First-principles data

We ran r2SCAN ΔSCF on r2SCAN+rVV10 geometries on a surface Si atom (bonded to H and 3 Si, and to B of the adsorbate; 0.5 Å below the adsorbate-free surface's top heavy atom) beside intact adsorbed BH3 on bare Si(100), with buckled dimers (p(2×2)) (coverage 0.85 per nm²) (remark: its lab check passed, but had no case like this; partly dissociated, with a bond stretched by over 18%) and found that its silicon 2p3/2 ionisation energy referred to the adsorbate-free surface's vacuum level after calibration against a single measured line is 104.65 eV, its ΔBE(Si 2p3/2) vs. the substrate peak is 0.40 eV, its ΔBE_initial(Si 2p3/2) vs. substrate peak is 0.29 eV and its core-hole screening contribution to the Si 2p3/2 BE shift relative to the substrate signal is 0.11 eV.